Computed values

Calculations on Si-site W in 4H-silicon carbide (4H structure, k site of the Si sublattice, defect charge +2, phonon-carrier scattering excluded, isotropic average) with PBEsol (partly with r²SCAN force constants) + T-matrix and Boltzmann transport (remark: the same calculation in r2SCAN missed its lab check on dopants that give free carriers; the defect's scattering is probably a little low; from a small supercell, whose images affect the defect strongly) yield a lattice thermal conductivity at 300 K (1e17 defects/cm³) of 416 W/(m K), a lattice thermal conductivity at 300 K (1e18 defects/cm³) of 370 W/(m K), a lattice thermal conductivity at 300 K (1e19 defects/cm³) of 263 W/(m K) and a lattice thermal conductivity at 300 K (1e20 defects/cm³) of 118 W/(m K).